[r2SCAN] FeO8RbSe2 (space group C2/m, #12): heat of formation = -1.1 eV atom⁻¹